Computed values

compound; symmetry; case; functional; remark; result; observed
trigonal MgZn2Te3; P3m1; lanthanum replacing magnesium (LaMg), 1 in every 4 substituted; HSE06; doubtful; "net spin magnetic moment per cell 0.005 Bohr magnetons; largest single-site spin moment (m_max) 0.001 Bohr magnetons"; -
rhombohedral BaPbTi2O6; R3m; -; PBEsol; -; highest zone-center phonon frequency of the computed cell 781.8 1/cm; -
SnGe4STe4; Cm; -; PBE; -; "lattice constant a 7.288 angstrom; lattice parameter b 4.208 angstrom; lattice parameter c 18.26 angstrom"; -
cubic LiAgBa2F6; Fm-3m; -; PBE; -; atomic volume 15.4 Å³/atom; -
Hf3C2N; I4/mmm; Nb substituting for Hf (next to 2 C and 4 N), 1 in 15; PBE; doubtful: it includes the strain energy of another functional's geometry; ΔE_sub 1.47 eV; -
tetragonal HfZrTiSiO8; I-4m2; -; PBE; -; "aggregate shear-wave velocity V_S 3.643 km s⁻¹; θ_D from the mean sound velocity 535.0 K"; -
tetragonal BaSrBiCl; P4/mmm; -; PBEsol; -; atomic volume 36.6 Å³/atom; -
orthorhombic ZnGeN2(010) slab; Pna2_1; film thickness 9.7 Å; PBE; -; ionization energy 5.97 eV; -
MoGe2; -; slab model of the (001) surface, approx. thickness 8 Å, As instead of the outermost Ge; PBEsol; doubtful; density of states within about 0.2 eV of the Fermi energy 0.709 states/eV per atom; -
tetragonal In(100) slab; I4/mmm; film thickness 16.8 Å; r2SCAN+SOC; -; calculated band gap 0.00 eV; bulk In (I4/mmm): band gap = 0 eV (a metal, no gap)
C15 Mg2La; Fd-3m; -; r²SCAN; -; lattice constant a 8.784 angstrom; a = 8.77 Å (Cu2Mg type (C15))
CdI2-type MgBr2; -; isolated sheet, thickness of 3 layers; PBE; -; E_vac − E_CBM 2.68 eV; -
Tl3Cl2I; P-6m2; -; PBE; -; bulk modulus K 17 GPa; -
trigonal InGaSeTe; P3m1; -; r²SCAN; doubtful: it includes the strain energy of another functional's geometry; E_f -0.52 eV per atom; -
cubic TaNbTc2(110) slab; Fm-3m; film thickness 6.8 Å; PBEsol; doubtful: it includes the strain energy of another functional's geometry; γ_surf 3.27 J/m²; -
GaAl2As3; I-4m2; (100) surface, 4.0 Å film; PBE+D3(BJ); doubtful: it includes the strain energy of another functional's geometry; γ_surf 0.80 J/m²; -